First-principles data

1. CsRbCa<sub>2</sub>As<sub>2</sub> (cesium rubidium calcium arsenide) (P4mm, tetragonal): DD-r2SCANH calculated E<sub>g</sub> 2.5 eV
2. U<sub>2</sub>OsC<sub>2</sub> (uranium osmium carbide) (I4/mmm, tetragonal), +3.6% (001) biaxial strain, out-of-plane dimension fixed: r²SCAN calculated E<sub>g</sub> 0.0 eV
3. C18H14O2S2 (P-1): HSE06+D3(BJ) calculated E<sub>g</sub> 1.3 eV
4. D019 Fe<sub>3</sub>Ga (P6<sub>3</sub>/mmc, hexagonal), magnetic moments in a 120° arrangement: r²SCAN calculated E<sub>g</sub> 0.0 eV
5. L10 NiPt (P4/mmm, tetragonal), (100) biaxial strain, ε = +1.2%: r²SCAN calculated E<sub>g</sub> 0.0 eV; vs experiment: unstrained Pt0.5Ni0.5 (alloy, disordered fcc, Fm-3m): band gap 0 eV (a metal, no gap)
6. Nb-Mo-Ru compound Nb<sub>5</sub>MoRu<sub>4</sub> (P4/mmm, tetragonal): HSE06 calculated E<sub>g</sub> 0.0 eV
7. Fe-Co-Pt-Ni compound FeCoPtNi<sub>5</sub> (Pmm2, orthorhombic): HSE06 calculated E<sub>g</sub> 0.0 eV
8. HfPb (Cmcm): PBEsol calculated E<sub>g</sub> 0.0 eV